Calculated properties

clean Ir(111) surface, N atom (bonded to C and Ta, and to Ir of the surface) of intact adsorbed Ta(NtBu)(NEt2)3, coverage 0.63 per nm²
functional: PBEsol ΔSCF on r2SCAN+rVV10 geometries
remark: its lab check passed, but had no case like this
N 1s core-level binding energy relative to E$_F$ (calibrated against one experimental peak): 397.13 eV

cubic OsSi (osmium monosilicide) in Pm-3m, isolated 0.42 nm thick (110) slab, 2 atomic layers, 300 K, current along [001]
functional: RPBE on rescaled r2SCAN geometries
remark: not checked against measurements
Sharvin conductance per unit width: 5.70 G₀/nm
ballistic conductance per unit cross-sectional area: 1.05 ×10¹⁵ S/m²
conductance per unit cross section relative to bulk in the ballistic limit: 2.30
σ/σ$_{bulk}$ (same constant τ): 0.879

short-circuited TiN(111)/Al$_{0.67}$Sc$_{0.33}$N(0001)/TiN(111) capacitor with a wurtzite film and Ti-terminated electrodes, 8 cation planes thick, ordered alloy with zigzag chains of the rarer cation, rock-salt TiN strained to fit the film, abrupt single-domain model, with Mo in place of the metal of the electrode's first plane at its top interface, polarized toward the top interface
functional: r2SCAN+rVV10
remark: not checked against measurements; the electrode is strained by up to 5.6%
out-of-plane electric field E$_z$ inside the film (negative if antiparallel to P): 5.8 MV/cm

cubic Pt (platinum) in Fm-3m, isolated 0.68 nm thick (111) slab, 3 atomic layers, with 7.5 H atoms/nm² adsorbed in an ordered layer on the top face, 300 K, current along [1-21]
functional: r2SCAN on rescaled PBEsol geometries
remark: not checked against measurements
Sharvin conductance per unit width: 13.2 G₀/nm
ballistic conductance per unit cross-sectional area: 1.49 ×10¹⁵ S/m²
conductance per unit cross section relative to bulk in the ballistic limit: 0.724
σ/σ$_{bulk}$ (same constant τ): 0.651
G$_{bal}$/G$_{bal}$,clean along the same crystal direction: 0.872

initially bare MgO(100), with O replaced by 2 F at 11.4 per nm², recoil ejection of MgF from the surface, kick along the outward normal to the group MgF as a whole with ligands that it shared with its neighbours, which has 4 Mg-F and 1 F-Mg bonds to the surface and whose Mg lies 0.45 Å below the highest atom, 1.41 nm² cell at 0 K, one trajectory after a recoil of 13.8 eV
functional: r2SCAN molecular dynamics
restoring force on the MgF group at t = 60.04 fs: 2.26 eV/Å
restoring force on the MgF group at t = 74.71 fs: 1.85 eV/Å
restoring force on the MgF group at t = 90.9 fs: 1.03 eV/Å
restoring force on the MgF group at t = 110.11 fs: 0.42 eV/Å

amorphous GeSe2, reaction Ge-Se + NH3 → Ge-NH2 + H-Se of one molecule with one Ge-Se bond, lowest found in a search over such bonds
functional: rev-vdW-DF2 on r2SCAN+rVV10 geometries
remark: barely checked against measurements; a learned potential made the glass; probably about 0.2 eV too low, to judge by coupled cluster on molecules; a higher saddle may lie on the way
E$_{TS}$ (vs. free gas + empty glass): 0.30 eV

4H-SiC(000-1) with one H on each top C atom, after adsorbing 24.4 O per nm², 0.98 nm² cell
functional: r2SCAN+rVV10
remark: a rebuilt layer, which a real surface needn't reach; on the hexagonally stacked one of this polytype's two terraces; this method missed its lab check on level shifts
valence band maximum of the slab's upper half relative to vacuum: -5.56 eV
lowest unoccupied eigenvalue of the upper half of the slab, aligned to the vacuum level: -3.40 eV

surface reaction SiH$_2$I$_2$* → SiH$_2$I* + I* on NiSi (111), Ni/Si-terminated, carrying 5.2 I per nm² beforehand, 1.16 nm² cell
functional: harmonic transition-state theory on RPBE//rev-vdW-DF2
remark: the surface itself rearranges
log10(s$_r$) at 300 °C, with s$_r$ the reactive sticking coefficient without blocking by the layer: -28.6

a single Na adatom on Hf(0001)
functional: PBEsol
remark: the same calculation in r2SCAN+rVV10 missed its lab check on metal adatoms
E$_{ad}$, free-atom reference (negative for exothermic adsorption): -2.067 eV

SiO$_2$(101) surface (α-cristobalite) bearing 4.9 OH/nm² as single silanols, reaction O-BH2* + O3 → O-BH(OOOH)* (oxidant's insertion; following O-H* + BH3 → O-BH2* + H2; the grafted B is bonded to one O of the surface), 1.63 nm² cell
functional: RPBE//r2SCAN+rVV10
remark: not checked against measurements
adsorption energy before reaction, E(adsorbed) − E(separated): 0.06 eV
product energy referenced to the separated reactants: -3.39 eV

bare Cu2O(111), surface Cu atom (bonded to O, and to N of the adsorbate; 0.6 Å below the adsorbate-free surface's top heavy atom) beside intact adsorbed aniline, coverage 0.81 per nm²
functional: HSE06 ΔSCF on r2SCAN+rVV10 geometries
remark: its lab check passed, but had no case like this; another termination may be more stable; the surface is metastable, as it has a lower form; includes a rearrangement of the slab; less sure for a transition metal in a compound
copper 2p3/2 core-electron binding energy shift (ΔCEBE) from the same level in the substrate: 0.47 eV

tetragonal TaAl$_3$ (tantalum trialuminide) in I4/mmm, D022 structure, in uniaxial strain normal to (100), lateral lattice held
functional: r²SCAN
strain energy at 1.2% tensile strain: 1.9 meV per atom
strain energy at 3% tensile strain: 11.5 meV per atom
strain energy at 6% tensile strain: 43.7 meV per atom
strain energy at 9% tensile strain: 93.6 meV per atom
strain energy at 12% tensile strain: 157.9 meV per atom
strain energy at 15% tensile strain: 233.7 meV per atom

complexation reaction [Ti(C$_2$O$_4$)(OH)$_2$(H$_2$O)$_2$] + C$_2$H$_2$O$_4$ ⇌ [Ti(C$_2$O$_4$)$_2$(H$_2$O)$_3$] + H$_2$O in aqueous medium, ligand, in any protonation state: oxalate
functional: DLPNO-CCSD(T)/CBS//B3LYP-D4 plus ωB97M-V/SMD solvation with no outer waters
remark: not checked against measurements, and ωB97M-V/SMD's mean absolute error on binding constants is 9.3 log units
decadic logarithm of K$_{eq}$ at 25 °C: 1.0

wurtzite aluminium nitride, $\mathrm{O_{N}}$–$\mathrm{Ti_{Al}}$ complex, charge 0, spin 1, about Cs symmetry, nucleus: Al with 4 N at 1.85 to 1.90 Å, 3.19 Å from the atom with the most spin
functional: HSE06
remark: the isotropic part lacks core polarization
²⁷Al Fermi contact coupling A$_{iso}$: 3.49 MHz
b(²⁷Al) = (A$_∥$ − A$_{iso}$)/2: -0.40 MHz

gas-phase dissociation La(NH2)(OEt)2 → La(NH2)(OEt) + OEt
functional: B2GP-PLYP-D3(BJ)//ωB97X-D3(BJ)
remark: not checked against measurements; a structure keeps a stray imaginary mode
D_0: 4.68 eV

amorphous In-Ga oxide (In:Ga = 1:2), O atom (bonded to 1 In and 2 Ga; 1.99 Å from the defect) at interstitial H (charge -1; as a hydroxyl; nearest metals Ga at 2.5 Å, Ga at 2.6 Å, In at 2.7 Å, In at 3.2 Å and Ga at 3.2 Å)
functional: r²SCAN
remark: such values missed their lab check; a learned potential made the glass; metals trap two of the electrons, and in HSE06 such forms are almost never as stable as charge +1
electric quadrupole coupling constant C_Q of the O-17 nucleus: -4.99 MHz
EFG asymmetry parameter η: 0.74

wurtzite indium mononitride, $\mathrm{Ta_{In}}$, charge +2, no free-carrier scattering, averaged over directions
functional: PBEsol (partly with r2SCAN force constants) + T-matrix and Boltzmann transport
remark: the same calculation in r2SCAN missed its lab check on dopants that give free carriers; the defect's scattering is probably a little low; from a small supercell, whose images affect the defect strongly; the host's gap nearly or wholly closes in this functional
n$_{defect}$ for a 10% reduction in κ$_L$ at 300 K: 1.2e+19 cm^-3
n$_{defect}$ for a 50% reduction in κ$_L$ at 300 K: 1.7e+20 cm^-3

reaction SiH3CH3* → CH3* + SiH3* on Si-terminated PtSi(011) (axes b < a < c) precovered with 3.8 CH3 per nm², 1.58 nm² cell
functional: rev-vdW-DF2
remark: this method missed its lab check on clean surfaces' barriers; it binds differently on the clean surface
coverage-induced shift of the transition-state energy from its clean-surface value, both relative to the gas phase: 0.05 eV

NbOI$_2$-type TaOClI monolayer with Cl-bridged metal dimers (Cl and I alternating on the bridges), relaxed from a polar start
functional: LDA
remark: not checked against measurements; it has no polar well
lattice parameter along the metal-oxygen chain axis: 3.831 Å
lattice constant along the direction of the halogen bridges: 7.032 Å
separation of the two outermost atomic planes: 3.87 Å
dimerization, long minus short halogen-bridged metal–metal distance: 1.256 Å

amorphous mixed oxide of indium, gallium and zinc in the atomic proportions 1:3:6, O atom (bonded to 1 Ga and 3 Zn; 3.82 Å from the defect) at an O vacancy (charge +2; the missing O was bonded to 4 Zn; nearest metals Zn at 2.1 Å, Zn at 2.6 Å, Zn at 2.8 Å, Zn at 2.9 Å and Ga at 3.5 Å)
functional: r²SCAN
remark: such values missed their lab check; a learned potential made the glass
electric quadrupole coupling constant C_Q of the O-17 nucleus: -1.67 MHz
EFG asymmetry parameter η: 0.48

amorphous mixed oxide of indium, gallium and zinc in the atomic proportions 3:1:1, O atom (bonded to 3 In and 1 Ga; 3.98 Å from the defect) at interstitial H (charge -1; as H on metal; nearest metals In at 1.9 Å, In at 2.2 Å, Ga at 2.8 Å, Zn at 2.9 Å and In at 2.9 Å)
functional: LAK on r2SCAN geometries
remark: such values missed their lab check; a learned potential made the glass; usually not the lowest form at this charge
electric quadrupole coupling constant C_Q of the O-17 nucleus: -1.47 MHz

bimolecular gas-phase exchange Hf(CH$_3$)$_2$Cl$_2$ + Al(CH$_3$)$_3$ → Hf(CH$_3$)$_3$Cl + Al(CH$_3$)$_2$Cl
functional: ωB97X-D3(BJ)
entropy of reaction at 298 K and 1 bar: 18.7 J/(mol K)
zero-point energy correction to the reaction enthalpy: -3.1 kJ mol⁻¹

fully strained Al$_{0.25}$Ga$_{0.75}$N on (0001) GaN, N atom (bonded to 4 Ga at 1.91 to 1.99 Å; 2.3 Å from the defect's centre; 1.6 Å into the GaN from the interface at the Ga face (0001) of GaN) at interstitial H (charge -1; 2.9 Å into the GaN from the interface at the Ga face (0001) of GaN) in a stack
functional: r2SCAN ΔSCF on HSE06 geometries
remark: atoms' shifts narrowly missed their lab check; one small model of the interface; the alloy is an ordered stand-in
E$_B$(N 1s) − ⟨E$_B$⟩(N 1s inside defect-free GaN): -0.52 eV

an O vacancy with added 2 H near the interface of HfO2 on Si(001), 6.5 Å into the amorphous HfO2 from interface 1, the upper (001) face of Si against HfO2
functional: HISS
remark: one site in one model; a lower structure may be missing; not checked against measurements
E(products) − E(reactants) for passivation by atom exchange with molecular H$_2$, with ε$_F$ at silicon midgap: -1.04 eV

amorphous In-Ga-Zn oxide (In:Ga:Zn = 2:1:3), In atom (bonded to 6 O; 2.50 Å from the defect) at interstitial H (charge -1; as a hydroxyl; nearest metals In at 2.5 Å, In at 2.5 Å, Zn at 2.9 Å, In at 2.9 Å and Zn at 3.0 Å)
functional: r²SCAN
remark: such values missed their lab check, which had only other elements; a learned potential made the glass; metals trap two of the electrons, and in HSE06 such forms are almost never as stable as charge +1; includes a lasting rearrangement of the glass
C_Q(¹¹⁵In): 154 MHz
EFG asymmetry parameter η: 0.56

one Nb atom on free-standing monolayer InSe with one Se vacancy in the upper face
functional: RPBE on r2SCAN+rVV10 geometries
remark: not checked against measurements; a trap on the path costs more to leave; from below, a trap on the path costs more to leave; the highest hop lies on one face, not in the crossing; assumes that the spin changes freely; this method shows no barrier at that structure
penetration barrier from below, relative to the landing site: -0.01 eV

gas-phase conversion of GeH$_3$OCH$_3$ to GeH$_2$(OCH$_3$)$_2$ via protonolysis by CH$_3$OH with release of H$_2$
functional: r2SCAN-D4//ωB97X-D3(BJ)
remark: the same calculation in ωB97M-V missed its lab check on activation energies
activation enthalpy at 298 K relative to the separated reactants on the singlet surface: 120.4 kJ mol⁻¹

α-aluminum(III) oxide in R-3c, $\mathrm{Hf_{Al}}$–$\mathrm{O_{i}}$ complex, charge -1, C1 symmetry, atom: the defect's O, with 3 Al, 1 Hf and 3 O as neighbours
functional: r²SCAN
ω$_E$ (stiffest axis, all other atoms clamped): 828 cm^-1
Einstein-oscillator wavenumber ν̃_E for one atom vibrating along its second-stiffest axis in an otherwise rigid lattice: 583 cm^-1
lowest principal Einstein frequency of the atom with the rest of the lattice held fixed: 531 cm^-1

rutile germanium(IV) oxide, $\mathrm{Cr_{Ge}}$, net spin 1 μB at charge +1 and 2 μB at charge 0
functional: DD-r2SCAN + one-dimensional multiphonon theory with HSE06 coupling
remark: a lower electronic state was found; other routes probably dominate; depends on where the coupling is taken; such values missed their lab check badly, and real capture can be far faster
hole capture cross-section σ$_p$ at 300 K via direct multiphonon emission, defect charge q = 0 before capture: 1.2e-18 cm²

reaction SiIOC(CH$_3$)(CHC(CH$_3$)(O))* → SiOC(CH$_3$)(CHC(CH$_3$)(O))* + I* at the Sc/Si-terminated ScSi(010) surface, with lattice constants c < a < b
functional: RPBE//rev-vdW-DF2
forward activation barrier from the adsorbed reactant: 0.02 eV

bare (111) slab of bixbyite-phase In$_2$O$_3$, Si atom (bonded to 2 N and 2 C) of intact adsorbed SiMe2(NMe2)2, coverage 0.56 per nm²
functional: HSE06 ΔSCF on r2SCAN+rVV10 geometries
remark: not checked against measurements
change in Si 2p3/2 binding energy from that of Si bonded to 2 N and 2 C in bis(dimethylamino)dimethylsilane (BDMADMS) vapour: 1.15 eV

amorphous In-Zn-O with In:Zn = 1:5, O atom (bonded to 3 Zn; to 4 Zn without the defect; 2.07 Å from the defect) at interstitial H (charge -1; as a hydroxyl; nearest metals Zn at 2.4 Å, Zn at 2.4 Å, Zn at 2.5 Å, Zn at 2.6 Å and Zn at 2.6 Å)
functional: HSE06 on r2SCAN geometries
remark: such values missed their lab check; a learned potential made the glass; it may ionize in a larger cell; metals trap two of the electrons, and in HSE06 such forms are almost never as stable as charge +1; includes a lasting rearrangement of the glass
electric quadrupole coupling constant C_Q of the O-17 nucleus: 3.26 MHz